Formula & Symmetry & Case & Method & Remark & Result \\
\hline
antipolar orthorhombic (Pbca) ZrO2 with La on 12.5% of the cation sites and compensating vacancies on 3.12% of the O sites & - & clamped to the polar phase's (111) plane at 0% biaxial strain, in its own lowest orientation, one quasi-random Zr28La4O62 cell & r²SCAN+rVV10 & - & effective coordination number around La 7.1; average first-shell bond length of La 2.427 Å; effective coordination number around Zr 6.6; average first-shell bond length of Zr 2.147 Å; effective coordination number around O 3.3; average first-shell bond length of O 2.162 Å \\
Y,Ce-codoped polar orthorhombic (Pca2_1) HfO$_2$ with Y on 6.25% and Ce on 3.12% of the cation sites and compensating vacancies on 1.56% of the O sites & - & zero external stress, random alloy modelled by one Hf$_{29}$Y$_2$CeO$_{63}$ SQS & DFT-r2SCAN & - & direction-averaged clamped-strain static permittivity 22.4; κ along the long axis a (static, fixed strain) 19.8; κ along b (static, fixed strain) 23.7; static dielectric constant along the polar c axis at fixed strain 23.5 \\
Ta_Sn-doped Zn$_2$SnO$_4$ (P$_{4122}$) at 25% site fraction, 3.1×10²¹ Ta/cm³ & - & neutral dopants arranged periodically, fixed undoped r2SCAN cell, without spin-orbit interaction & LAK on r²SCAN geometries & not checked against measurements & host-core-aligned shift of the valence band maximum (VBM) with doping -0.124 eV; VBM spectral weight 95 %; VBM weight on Ta 0.4 %; ΔE$_C$ on doping (host-core aligned) 0.162 eV; CBM spectral weight 94 %; projection of the CBM state onto Ta 1.9 % \\
an antiparallel bilayer of MgCl2 on SnS2 in AbC BaC stacking & - & sites lettered from the bottom, anions in capitals, strained to a common lattice & r²SCAN+rVV10 & not checked against measurements & VBM vs. upper vacuum level (at 0.28 of Γ→M) -6.998 eV; contribution of layer 1 from the bottom to the valence band maximum 100 %; contribution of layer 2 from the bottom to the valence band maximum 0.00 %; energy of the conduction band bottom at M with the top-side vacuum level set to zero -5.066 eV; proportion of the conduction-band-edge state localised in layer 1 from the bottom 100 %; proportion of the conduction-band-edge state localised in layer 2 from the bottom 0.00 % \\
Si–O bond cleavage in the low-k organosilicate cluster model Si(CH$_3$)$_2$(OH)–OSiH$_3$ by HF with H$_3$PO$_4$ in aqueous solution & - & 3 additional explicit water molecules, 1 M preassociated etchant, alternative associative pathway, not the lowest path found & r²SCAN-D4/SMD//B3LYP-D4 & this method missed its lab check & Gibbs energy of activation at 25 °C taken as the largest increase from the reactants or any preceding minimum 70.7 kJ/mol \\
dissociation of adsorbed cyclo[C(CH$_3$)(SiCl)CHCHCHCH] into adsorbed cyclo[C(CH$_3$)(Si)CHCHCHCH] and adsorbed Cl on the Si-terminated ZrSi$_2$(021) slab (axis convention c < a < b) & - & - & optB88-vdW//rev-vdW-DF2 & the same calculation in rev-vdW-DF2 missed its lab check & intrinsic activation energy of the surface step, from the adsorbed reactant 0.28 eV \\
a-InGaZnO$_4$ (cooling rate 3 K/ps) & - & O atom (bonded to 2 In and 2 Zn; 2.79 Å from the defect) at an O vacancy holding two H (charge 0; as two H on metals; the missing O was bonded to 2 In and 2 Zn; nearest metals In at 2.0 Å, Zn at 2.0 Å, Zn at 2.2 Å, In at 2.7 Å and Ga at 3.3 Å) & DFT-r2SCAN & not checked against measurements; a learned potential made the glass; with the core hole its sign may differ & initial-state O 1s binding energy relative to the average for oxygen in the defect-free film 0.21 eV; defect-induced initial-state shift in the O 1s binding energy of the same atom 0.13 eV \\
isolated Ag adatom on Ir(111) at an A step (square microfacet) & - & - & transition-state theory on PBEsol with r²SCAN+rVV10's prefactor & the same calculation in r2SCAN+rVV10 missed its lab check on barriers & step-down hop rate per path at 25 °C 1.6e+09 s⁻¹; step-down hop rate per path at 100 °C 6.1e+09 s⁻¹; step-down hop rate per path at 250 °C 2.8e+10 s⁻¹ \\
amorphous In-Ga-Zn oxide (In:Ga:Zn = 5:1:6) & - & H atom (of a hydroxyl; nearest O at 0.976 and 1.74 Å; its O has Zn at 1.94 Å (which has 4 O), Zn at 1.95 Å (3 O)) at interstitial H (charge -1; as a hydroxyl; nearest metals Zn at 2.5 Å, Zn at 2.6 Å, Ga at 2.6 Å, Zn at 2.7 Å and Zn at 3.0 Å) & LAK on r²SCAN geometries & such values missed their lab check, which had only other elements; a learned potential made the glass; it may ionize in a larger cell; metals trap two of the electrons, and in HSE06 such forms are almost never as stable as charge +1; includes a lasting rearrangement of the glass & NQCC C_Q for ²H 0.250 MHz; asymmetry η$_Q$ of the quadrupole coupling tensor 0.03 \\
gaseous Y(NH2)(NEtMe)2 & - & name: amidobis(ethylmethylamido)yttrium & ωB97M-V//ωB97X-D3(BJ) & - & Y(5s) character of the attached electron's orbital at the anion's equilibrium geometry 42 %; Y(4d) character of the attached electron's orbital at the anion's equilibrium geometry 21 %; residual weight of the relaxed anion's extra-electron orbital after projecting out the occupied free-atom shells 32 %; root-mean-square orbital radius r$_{rms}$ of the excess electron (relaxed anion) 2.9 Å \\
PtSi & Pnma & MnP-type structure, axes b < a < c, in shear on (101) along [010], other stresses relaxed & DFT-r2SCAN & in r2SCAN the structure is unstable, or nearly so, even before it's strained & length of the most stretched Pt–Si bond at 0% shear strain 2.665 Å; length of the most stretched Pt–Si bond at 1.4% shear strain 2.695 Å; length of the most stretched Pt–Si bond at 3.5% shear strain 2.748 Å; length of the most stretched Pt–Si bond at 7% shear strain 2.861 Å; length of the most stretched Pt–Si bond at 10.5% shear strain 2.999 Å; length of the most stretched Pt–Si bond at 12.2% shear strain 3.071 Å \\
ligand redistribution SiH$_2$ClCH$_2$CH$_3$(g) + Zn(C$_2$H$_5$)$_2$(g) → SiH$_2$(CH$_2$CH$_3$)$_2$(g) + Zn(C$_2$H$_5$)Cl(g) & - & - & transition-state theory with Eckart tunneling on r²SCAN-D4//ωB97X-D3(BJ) & not checked against measurements & log₁₀ of the rate coefficient in cm³ molecule⁻¹ s⁻¹ at 100 °C in the high-pressure limit -27.7; log₁₀ of the rate coefficient in cm³ molecule⁻¹ s⁻¹ at 200 °C in the high-pressure limit -25.3; log₁₀ of the rate coefficient in cm³ molecule⁻¹ s⁻¹ at 300 °C in the high-pressure limit -23.6; log₁₀ of the rate coefficient in cm³ molecule⁻¹ s⁻¹ at 400 °C in the high-pressure limit -22.4 \\
interstitial hydrogen in amorphous indium aluminum oxide (In:Al = 2:1) & - & - & DFT-HSE06 & a learned potential made the glass; not checked against measurements; in r2SCAN it would probably ionise first at some sites & site-to-site variation (standard deviation) of the lowest single-step migration energy, H moving among metals at charge -1 0.35 eV \\
amorphous Ga-Zn-O with Ga:Zn = 5:1 & - & Ga atom (bonded to 4 O at 1.82 to 1.90 Å), defect-free quenched configuration #8 & DFT-r2SCAN & such values missed their lab check; a learned potential made the glass & ⁷¹Ga quadrupole coupling constant (C_Q) 8.7 MHz; asymmetry η$_Q$ of the quadrupole coupling tensor 0.55 \\
bare r-GeO$_2$(110) (r = rutile) & - & reaction Ge* + TiCl4(g) → [1 Ti in Ge's place]* + GeCl4(g) at a top Ge atom (originally bonded to 5 O), 1.43 nm² surface cell & RPBE//r²SCAN+rVV10 & not checked against measurements; sensitive to the slab's thickness & ΔE of the conversion reaction -0.50 eV \\
the reaction Ru(acac)2(CO)2* + O* → Ru(CH3C(O)CHC(CH2)O)(acac)(CO)2* + OH* on Ru(0001) precovered with 5.0 O per nm² & - & 1.59 nm² cell, acac: acetylacetonate & RPBE//rev-vdW-DF2 & the clean surface's cell may differ in width & change in transition-state energy from the clean surface, with both energies relative to the gas 0.92 eV \\
rutile SnO2 & P42/mnm & Au on Sn's site, in its lowest form at each charge & DFT-HSE06 & not checked against measurements & minimum eigenvalue of the elastic dipole tensor P(q = +1), electron chemical potential at the VBM (positive for a defect that expands the host) -7.7 eV; second-largest principal value of the elastic dipole tensor P$_{ij}$ at q = +1 with the Fermi level at the valence band edge (positive sign for expansion) -3.3 eV; maximum principal elastic dipole, charge +1, E$_F$ − E$_{VBM}$ = 0 (positive for expansion) -2.3 eV \\
F- and NH-terminated amorphous Si$_3$N$_4$ (4.3 and 4.3 per nm², respectively) & - & surface Si atom (bonded to 4 N, and to N of the adsorbate; 1.5 Å below the adsorbate-free surface's top heavy atom) beside intact adsorbed pyridine, at a coverage of 0.86/nm² & HSE06 ΔSCF on r²SCAN+rVV10 geometries & its lab check passed, but had no case like this; one small patch, and a learned potential made the glass; the surface is metastable, as it has a lower form & E$_B$(Si 2p3/2) (adsorbate-free surface E$_{vac}$ = 0, calibrated to one experimental line) 107.22 eV; Si 2p3/2 binding energy shift relative to the substrate peak 0.13 eV \\
amorphous In-Ga-O with In:Ga = 1:1 & - & In atom (bonded to 4 O; to 5 O without the defect; 2.68 Å from the defect) at an O vacancy (charge +2; the missing O was bonded to 2 In and 1 Ga; nearest metals In at 2.1 Å, In at 2.7 Å, Ga at 3.0 Å, Ga at 3.0 Å and Ga at 3.2 Å) & DFT-r2SCAN & not checked against measurements; a learned potential made the glass; includes a lasting rearrangement of the glass; without the cell's charged background, about 0.2 eV higher per unit of positive charge; with the core hole its sign may differ & initial-state In 1s binding energy relative to the average for indium in the defect-free film 0.22 eV; defect-induced initial-state shift in the In 1s binding energy of the same atom -0.14 eV \\
F in-diffusion saddle point at the (111)-oriented Mo surface & - & F coverage 5.8 nm⁻² (3 per cell), least strongly bound atom between its lowest-energy surface and subsurface (depth ≤ 2.15 Å) sites, others stay on the surface & rev-vdW-DF2 & - & maximum displacement of a substrate atom due to all F atoms in the supercell 1.30 Å; energy cost of the host-lattice distortion caused by all F atoms in the cell together 3.52 eV \\
α-PdCl2(110) & - & reaction Pd(OCH3)2* → Pd vacancy + Pd(OCH3)2(g) at a top Pd atom (originally bonded to 4 Cl), 1.55 nm² cell & RPBE//r²SCAN+rVV10 & not checked against measurements & desorption energy of the volatile etch product 2.00 eV \\
one Pb atom on suspended single-layer 1H-WSe$_2$ with a vacancy cluster of one W plus three nearest-neighbour Se atoms, cut from the top face & - & adsorbed from above, 77-atom sheet supercell & HSE06+rVV10 on r²SCAN+rVV10 geometries & - & highest occupied molecular orbital (HOMO) energy with respect to the vacuum on the atom's side of the sheet -4.87 eV; LUMO energy referenced to vacuum at the atom-bearing face -4.18 eV \\
initially clean m-WO$_3$(001) after O → 2 Br exchange at 0.9 O sites per nm² & - & reaction O(surface) + 2 HBr(g) → 2 Br(surface) + H2O(g), 1.08 nm² surface cell & rev-vdW-DF2//r²SCAN+rVV10 & not checked against measurements & avg. reaction energy, zero to current coverage -0.39 eV \\
SiC & P6$_3$mc & N_i at the 90° Si-core Shockley partial in the basal plane, 4H polytype, Burgers vector 1/3⟨1-100⟩, line along ⟨11-20⟩, glide plane (0001), core structure: glide set, with the double-period reconstruction, one defect per 12.3 Å of line & DFT-r2SCAN & this method missed its lab check in Si & defect–dislocation binding energy at E$_F$ = E$_V$ + 0.48 eV, positive for attraction 3.93 eV; defect–dislocation binding energy at E$_F$ = E$_V$ + 2.4 eV, positive for attraction 2.99 eV \\